Simulation summary

| Formula | Space group | Theory | Result |
|---|---|---|---|
| Ga₄SnO₇ | Pmn2₁ | r²SCAN | electron mass (along c) 0.53 m_e; electron mass (along b) 0.67 m_e; electron mass (along a) 1.8 m_e |
| Rb₂C₂O₄ | P2₁/c | r²SCAN | electron mass (at 2° from a) 2.1 m_e; electron mass (along b) 11 m_e; electron mass (at 2° from the normal to the ab plane) 32 m_e |
| Ba2Ti4O9F2 | C2/m | r²SCAN | electron mass (along b) 1.2 m_e; electron mass (at 19° from the normal to the bc plane) 9.5 m_e; electron mass (at 19° from c) 37 m_e |
| chalcopyrite ZnSiN₂ | - | r²SCAN | electron mass (in the ab plane) 0.34 m_e; electron mass (along c) 0.35 m_e |